DFT results

When the aqueous [La(H₂PO₄)₂(H₂O)₇]⁺ ion (tricapped trigonal prismatic, singlet, ligand bound by 2 phosphoryl O, protonated at phosphoryl O ×4; ligand, in any protonation state: phosphate) is calculated with ωB97M-V/SMD//B3LYP-D4 with no outer waters, the partial charge on La from IAO population analysis is 1.66 e, the ⟨q_IAO(H₂PO₄)⟩ per ligand is -0.69 e, the mean q_IAO per H₂O ligand is 0.10 e and the IAO charge on the most positive H is 0.440 e.
When an O atom (bonded to 2 In and 2 Ga; 3.46 Å from the defect) at interstitial H (charge -1; as a hydroxyl; nearest metals Ga at 2.7 Å, Ga at 2.7 Å, In at 2.8 Å, In at 2.8 Å and Ga at 3.2 Å) in amorphous In-Ga mixed oxide with a molar In-to-Ga ratio of 3:1 is calculated with r2SCAN meta-GGA (remark: such values missed their lab check; a learned potential made the glass; metals trap two of the electrons, and in HSE06 such forms are almost never as stable as charge +1; includes a lasting rearrangement of the glass), the NQCC C_Q for ¹⁷O is -3.05 MHz and the asymmetry ηQ of the quadrupole coupling tensor is 0.67.